Simulation summary

[PBE+D3(BJ)] GaS, neutral S vacancy in a sheet, 36-atom cell: ionization potential = 5.8 eV